Simulation summary

formula; symmetry; system; theory; remark; result
intermetallic NbWCo4; P-3m1; point defect Fe_Co (site 1 of 3), 1 of 24 replaced; HSE; -; "density of states within about 0.4 eV of the Fermi level 0.401 states/eV per atom; spin polarisation near the Fermi level 13.48 %; net spin moment of the cell 54.13 μB; largest spin moment on one atom 3.336 μB"
NbVAl2; P4/mmm; -; LDA; -; density of states within about 0.4 eV of the Fermi level 0.657 states/eV per atom
intermetallic YRuZn2; I4/mmm; point defect Al_Zn, 1 of 16 replaced; r2SCAN+SOC; -; density of states within about 0.4 eV of the Fermi level 0.374 states/eV per atom
tantalum niobium molybdenum sulfide TaNb2MoS8; P1; -; rVV10; -; density of states within about 0.4 eV of the Fermi level 0.608 states/eV per atom
ordered Mg4.5Cd0.5Au3; P1; middle dopant–dopant configuration; HSE12s; doubtful; density of states within about 0.4 eV of the Fermi level 0.286 states/eV per atom
intermetallic Nb3Mo3CoAl; R3; -; HSE; -; "density of states within about 0.4 eV of the Fermi level 0.591 states/eV per atom; spin polarisation near the Fermi level 11.88 %; largest spin moment on one atom 2.257 μB"
VRh3; P63/mmc; neutral N interstitial, 24-atom cell; GGA-PBEsol; -; density of states within about 0.4 eV of the Fermi level 0.746 states/eV per atom
tantalum germanide TaGe; P213; point defect Si_Ge, 1 of 16 replaced; HSE; -; density of states within about 0.4 eV of the Fermi level 0.261 states/eV per atom
intermetallic Fe6CoPd3Ni2; P4mm; point defect Li_Pd (site 2 of 3), dopant: Li, 8.33%; GGA-PBEsol; -; "density of states within about 0.4 eV of the Fermi level 0.875 states/eV per atom; spin polarisation near the Fermi level -51.25 %; largest spin moment on one atom 2.857 μB"
Nb4O5; P42/nmc; N substituting for O (site 1 of 2), 2.5% N; HSE; -; density of states within about 0.4 eV of the Fermi level 0.184 states/eV per atom
intermetallic Ti2Ga; Cmcm; point defect Hf_Ti (next to 6 Ga and 6 Ti), dopant: Hf, 12.5%; TASK; -; density of states within about 0.4 eV of the Fermi level 0.773 states/eV per atom
Sr6In2NF; Fm-3m; -; rev-vdW-DF2; doubtful; density of states within about 0.4 eV of the Fermi level 0.642 states/eV per atom